crystal	case	functional	remark	result
thermal ALD of RuAl on Al-terminated RuAl(100) from Ru(acac)2(CO)2, then Al(N(CH3)2)3, then H2	doses: 10 Pa for 2 s then 100 Pa for 10 s then 100 Pa for 10 s, with 5 s purges, acac: acetylacetonate	a mean-field microkinetic model on optB88-vdW//rev-vdW-DF2 (worse than guessing on published processes)	this model missed its lab check; the model has no sink for the precursor's carbon, so any that stays limits growth; saturation is unsure, as dense layers rebuild the surface; growth, off the film's composition, with solid Al2O3 favoured; the co-reactant alone keeps depositing its own metal; not yet steady	net Al gain per ALD cycle at a substrate temperature of 400 °C 0.52 atoms/nm²; net Ru gain per ALD cycle at a substrate temperature of 400 °C 0.15 atoms/nm²
ABC-type thermal ALD of TiAl (A = TiF4, B = AlI3, C = H2) on the Al-terminated γ-TiAl(110) surface	doses: 10 Pa for 2 s then 100 Pa for 10 s then 100 Pa for 10 s, with 5 s purges	a mean-field microkinetic model on optB88-vdW//rev-vdW-DF2 (worse than guessing on published processes)	this model missed its lab check; saturation is unsure, as dense layers rebuild the surface; etching; that may be false, as this functional puts deposition too far uphill; the amount may depend on the film's assumed reach; the outcome rests on a by-product's vapour pressure, which is very unsure	net Al gain per ALD cycle at a substrate temperature of 300 °C -3.6 atoms/nm²; net Ti gain per ALD cycle at a substrate temperature of 300 °C -3.6 atoms/nm²; net Al gain per ALD cycle at a substrate temperature of 400 °C -7.5 atoms/nm²; net Ti gain per ALD cycle at a substrate temperature of 400 °C -7.5 atoms/nm²
thermal ALD of Al3Ti on Al-terminated Al3Ti(110) from TiF4, then Al(CH3)3	doses: 10 Pa for 2 s then 100 Pa for 10 s, with 5 s purges	a mean-field microkinetic model on r2SCAN+rVV10//rev-vdW-DF2 (worse than guessing on published processes)	this model missed its lab check; saturation is unsure, as dense layers rebuild the surface; no growth of Al3Ti, with solid TiC favoured; that may be false, as this functional puts deposition too far uphill; not yet steady	net Al gain per ALD cycle at a substrate temperature of 100 °C 0.00 atoms/nm²; net Ti gain per ALD cycle at a substrate temperature of 100 °C 0.028 atoms/nm²; net Al gain per ALD cycle at a substrate temperature of 200 °C 0.0065 atoms/nm²; net Ti gain per ALD cycle at a substrate temperature of 200 °C 0.00 atoms/nm²
thermal ALD of CuAl2 on Al-terminated θ-CuAl2(001) from [CuCl]3, then Al(C2H5)3	doses: 10 Pa for 2 s then 100 Pa for 10 s, with 5 s purges	a mean-field microkinetic model on optB88-vdW//rev-vdW-DF2 (worse than guessing on published processes)	this model missed its lab check; growth from the precursor alone may be false; saturation is unsure, as dense layers rebuild the surface; unlimited, CVD-like growth from an endless supply of gas, off the film's composition; the amount may depend on the film's assumed reach; the co-reactant alone keeps depositing its own metal	net Al gain per ALD cycle at a substrate temperature of 400 °C 490 atoms/nm²; net Cu gain per ALD cycle at a substrate temperature of 400 °C 84 atoms/nm²